BeCo₂O₃ (space group Imm2), neutral O-site vacancy (V_O) (next to 1 Be), cell size N_atoms = 30; DFT-PBE; net spin magnetization integrated over the cell: 0.000 μB; maximum local spin moment: 2.245 μB
ZrSn2S6 (space group P-3m1), Ta substituting for Zr, 1 in 4; PBE+D3(BJ) (remark: doubtful); net spin magnetization integrated over the cell: 0.334 μB; maximum local spin moment: 0.113 μB
alpha-quartz SiO2 (space group P3121), N substituting for O, 5.56% N; DFT (LDA); net spin magnetization integrated over the cell: 1 μB; maximum local spin moment: 0.688 μB
GeSiN₂O (space group Cm), In-for-Si substitution (In_Si), on 1 of 6 sublattice sites; DFT-PBEsol (remark: doubtful); net spin magnetization integrated over the cell: 0.177 μB; maximum local spin moment: 0.086 μB
InAl₂P₂As (space group P3m1), neutral P-site vacancy (V_P) (next to 3 Al and 1 In), cell size N_atoms = 24; vdW-DF2 (remark: doubtful: the moment doesn't fit the electron count, so bands are partly filled on this k-mesh); net spin magnetization integrated over the cell: 0.778 μB; maximum local spin moment: 0.159 μB
Ba₂ZrTiO₆ (space group Fm3̄m), neutral Ba-site vacancy (V_Ba), cell size N_atoms = 40; DFT (r2SCAN) (remark: doubtful: the moment doesn't fit the electron count, so bands are partly filled on this k-mesh); net spin magnetization integrated over the cell: 0.667 μB; maximum local spin moment: 0.032 μB
cubic Li₂S, neutral H interstitial (Hᵢ), cell size N_atoms = 48; PBEsol+D3(BJ); net spin magnetization integrated over the cell: 1 μB
HfZrO₄ (space group Pc), neutral Zr-site vacancy (V_Zr), cell size N_atoms = 24; DFT-PBEsol (remark: doubtful: the run may have ended in a false, metastable or unconverged electronic or spin state); net spin magnetization integrated over the cell: 0.001 μB; maximum local spin moment: 0.001 μB
cubic GaP, neutral Ga-site vacancy (V_Ga), cell size N_atoms = 32; PBE+D3(BJ) (remark: doubtful: the moment doesn't fit the electron count, so bands are partly filled on this k-mesh); net spin magnetization integrated over the cell: 1.889 μB; maximum local spin moment: 0.154 μB
C (space group Fd3̄m), substitutional P (P_C), on 1 of 54 sublattice sites; PBE+D3(BJ) (remark: doubtful); net spin magnetization integrated over the cell: 0.070 μB; maximum local spin moment: 0.006 μB
Ga₂AlAs₃ (space group P4̄m2), neutral native Al interstitial (Alᵢ), cell size N_atoms = 24; DFT-PBEsol (remark: doubtful); net spin magnetization integrated over the cell: 0.102 μB; maximum local spin moment: 0.027 μB
InGaAs2 (space group P3m1), neutral In-on-As antisite (next to 3 Ga and 1 In), 36-atom cell; DFT-PBEsol (remark: doubtful); net spin magnetization integrated over the cell: 0.239 μB; maximum local spin moment: 0.018 μB
LuTaO₄ (space group P2/c), Zr-for-Ta substitution (Zr_Ta), on 1 of 4 sublattice sites; DFT-PBE; net spin magnetization integrated over the cell: 0.996 μB; maximum local spin moment: 0.124 μB
Cu₂InGaO₄ (space group P6̄m2), neutral native O interstitial (Oᵢ), cell size N_atoms = 48; DFT-PBE; net spin magnetization integrated over the cell: 2 μB; maximum local spin moment: 0.439 μB
diamond cubic Si, substitutional Li (Li_Si), on 1 of 32 sublattice sites; DFT-PBE (remark: doubtful: the moment doesn't fit the electron count, so bands are partly filled on this k-mesh); net spin magnetization integrated over the cell: 1.668 μB; maximum local spin moment: 0.090 μB
Mg₅ZnO₆ (space group C2/m), neutral Mg-site vacancy (V_Mg) (site 2 of 3), cell size N_atoms = 36; PBEsol+D3(BJ); net spin magnetization integrated over the cell: 2 μB; maximum local spin moment: 0.293 μB
GaAlN₂ (space group P3m1), neutral Ga-site vacancy (V_Ga) (site 2 of 2), cell size N_atoms = 32; SCAN; net spin magnetization integrated over the cell: 3 μB; maximum local spin moment: 0.283 μB
GeTiO₃, Sb-for-Ge substitution (Sb_Ge) in a sheet, 16.7% Sb-doped; DFT (LDA); net spin magnetization integrated over the cell: 1 μB; maximum local spin moment: 0.149 μB
MnFe₂Al (space group R3̄m), neutral Al-site vacancy (V_Al), cell size N_atoms = 32; DFT (LDA) (remark: doubtful); net spin magnetization integrated over the cell: 0.003 μB; maximum local spin moment: 1.965 μB
WTe₂, Sc-for-W substitution (Sc_W) in a sheet, on 1 of 12 sublattice sites; r2SCAN+rVV10 (remark: doubtful); net spin magnetization integrated over the cell: 3 μB
cubic MnZrF6 (space group Fm-3m), neutral Mn vacancy, 32-atom cell; DFT-PBEsol; net spin magnetization integrated over the cell: 13 μB; maximum local spin moment: 3.982 μB
ZnF2 (space group Pbcn), neutral Zn vacancy, 24-atom cell; DFT-PBE; net spin magnetization integrated over the cell: 2 μB; maximum local spin moment: 0.154 μB
Ga₃Al₅As₈ (space group P3m1), Sn-for-Ga substitution (Sn_Ga) (site 2 of 3), on 1 of 9 sublattice sites; DFT-PBEsol (remark: doubtful); net spin magnetization integrated over the cell: 0.369 μB; maximum local spin moment: 0.058 μB
FeSbO4 (space group Cmmm), neutral O vacancy (next to 2 Fe and 1 Sb), 24-atom cell; DFT-PBEsol (remark: doubtful); net spin magnetization integrated over the cell: 0.000 μB
Mn₂HfTiO₆ (space group R3), Nb-for-Hf substitution (Nb_Hf), on 1 of 4 sublattice sites; DFT (LDA); net spin magnetization integrated over the cell: 0.998 μB; maximum local spin moment: 3.952 μB
GeSi₄C₅ (space group I4̄m2), Al-for-Ge substitution (Al_Ge), on 1 of 5 sublattice sites; DFT-PBE (remark: doubtful); net spin magnetization integrated over the cell: 0.166 μB; maximum local spin moment: 0.006 μB
Rb₂GeS₃ (space group C2/m), Br-for-S substitution (Br_S) (site 1 of 3), 5.56% Br-doped; AM05; net spin magnetization integrated over the cell: 1 μB; maximum local spin moment: 0.270 μB
MgO (space group R3̄m), F-for-O substitution (F_O) (site 1 of 4), 12.5% F-doped; DFT-PBEsol (remark: doubtful); net spin magnetization integrated over the cell: 0.100 μB; maximum local spin moment: 0.014 μB
La₂TiBiO₆ (space group R3), Zr-for-Ti substitution (Zr_Ti), on 1 of 4 sublattice sites; DFT (r2SCAN); net spin magnetization integrated over the cell: 4 μB; maximum local spin moment: 0.111 μB
MgZnGe₂O₆ (space group R3), Ag-for-Zn substitution (Ag_Zn), on 1 of 4 sublattice sites; DFT-PBEsol; net spin magnetization integrated over the cell: 1 μB; maximum local spin moment: 0.407 μB
In₃P₂As (space group P3m1), neutral As-site vacancy (V_As), cell size N_atoms = 24; DFT (r2SCAN) (remark: doubtful: the moment doesn't fit the electron count, so bands are partly filled on this k-mesh); net spin magnetization integrated over the cell: 0.556 μB; maximum local spin moment: 0.039 μB
PbSb2O6-type CaSb₂O₆ (space group P3̄1m), Ge-for-Sb substitution (Ge_Sb), on 1 of 16 sublattice sites; revPBE+D3(BJ); net spin magnetization integrated over the cell: 1 μB; maximum local spin moment: 0.150 μB